compound	system	method	remark	result
product complex of the gas-phase protolysis RhCp(CO)2 + N2H4 → Rh(NH2NH)(CO)2 + CpH	2S+1 = 1	ωB97X-D3(BJ)	-	H-C distance (bond that the reaction forms) 1.11 Å; H-C Mayer bond order (bond that the reaction forms) 0.89
a-HfO2 with an OH site density of 6.7 sites/nm²	reaction C4H10N* + H* → BuNH2 at a full inhibitor layer of butylamine (bound by BuNH2 + OH* → C4H10N* + H2O; 4.2 per nm²), slab cell with a surface area of 1.19 nm²	transition-state theory on r²SCAN+rVV10	this method missed its lab check on layers' densities and losses; one patch of a glass that a learned potential made	log10 of the net rate per site in s⁻¹, ignoring competing reactions (150 °C) 5.1; log10 of the net rate per site in s⁻¹, ignoring competing reactions (250 °C) 6.6; log10 of the net rate per site in s⁻¹, ignoring competing reactions (350 °C) 7.5; log10 of the net rate per site in s⁻¹, ignoring competing reactions (450 °C) 8.2